Computed values

## CdMn2SnO6 in #146
BLYP results
formation energy: -1.56 eV/atom

## Pb2HfTiO6 in P4/mmm
LDA results
formation energy: -2.77 eV/atom